Calculated properties

DFT (r2SCAN) gives Na2AgTlF6 (R3) an electron band mass of 0.62 m_0.

PET-OMat-S (machine-learned potential) predicts that LiYbAg2P2 (P-3m1) has a lowest q = 0 optical phonon frequency ν_opt (minus sign if imaginary) of 64.34 cm^-1.

DFT (r2SCAN) gives Fe3Co (Immm) a ΔHf of -0.13 eV per atom.

r2SCAN+rVV10 gives Cr8Pt (I4/mmm) a volume per atom of 11.8 Å³/atom.